{"compound": "α-cristobalite SiO2(101) surface with 4.9 single silanol groups per nm²", "system": "band of the rock of CH3 bonded to N (mixed with the antisymmetric N-C stretch of CH3 bonded to N; the 3rd highest in wavenumber of 3 such; 6 modes per cell) at the reacting site after the step O-H* + HfCp(NMe2)3 → O-Hf(NMe2)3* + CpH, supercell cross-section 1.6 nm²", "method": "r2SCAN+rVV10", "remark": "such values missed their lab check in r2SCAN+rVV10; the product may have lower forms", "harmonic wavenumber of the band's lowest mode [cm-1]": 1058, "harmonic wavenumber of the band's highest mode [cm-1]": 1102, "harmonic wavenumber (as seen by a field normal to the surface) [cm-1]": 1086, "harmonic wavenumber (as seen by a field parallel to the surface) [cm-1]": 1065}